First-principles data

1. Rh5PtNi2 in I4/mmm: HSE06 maximum spin magnetic moment on a single atom 1.306 μ_B
2. Ti3Sn in Pm-3n, neutral Ti vacancy, 32-atom cell: v2-sregTM mean density of states in a window of roughly ±0.4 eV centred on EF 1.452 states/eV per atom
3. In2HfO5, (001)-oriented slab, about 11 Å thick (on the ordered crystal's own axes), with Sc for the outermost In: vdW-DF electron affinity 2.31 eV
4. MgZn6O7 in No. 160, V_O (q = 0) center (site 5 of 7), 42-atom cell, from the pure elements: PBEsol ΔEf 3.78 eV